DFT-HSE06 run on Rb2KTcO4 (I-4), (100) surface, 15.8 Å film finished: valence band maximum below the vacuum level = 3.71 eV
PBEsol+D3(BJ) run on LaInOSe2 (P4/nmm), (1 0 0) facet, film thickness 8.2 Å finished: valence band maximum below the vacuum level = 4.43 eV
HLE17 run on PtSe2Br2 (C2/m), nanosheet, 1L finished: valence band maximum below the vacuum level = 7.63 eV
DFT-HSE06 run on AuCoF6, neutral F vacancy (site 2 of 3) in a sheet, 32-atom cell (remark: doubtful) finished: valence band maximum below the vacuum level = 8.21 eV